First-principles data

We ran DFT (LDA) on TiMo2Al (space group F-43m) and found that its E_f is -0.2 eV per atom.

We ran DFT-r2SCAN on HgMn₃S₂Te₂ (space group R3m, No. 160) (remark: not the ground state) and found that its E_f is -0.6 eV per atom.

When Ti₂NiAl₃ (space group R3̄m, No. 166) is calculated with DFT-PBEsol, the E_f is -0.5 eV per atom.

When FePt₂Zn (space group P4/mmm, No. 123) is calculated with DFT-PBEsol, the E_f is -0.4 eV per atom.

We ran optB88-vdW on Sn2PtSSe5 (space group P3m1) and found that its E_f is -0.4 eV per atom.

We ran DFT-r2SCAN on Fe₄Cu₅ (space group I4/mmm, No. 139) and found that its E_f is 0.1 eV per atom.

When HfLi₂ (space group P6/mmm, No. 191) is calculated with DFT (LDA), the E_f is 0.4 eV per atom.

We ran DFT-HSE06 on CaScS2 (space group P4/mmm) (remark: doubtful: it includes the strain energy of another functional's geometry) and found that its E_f is -2.1 eV per atom.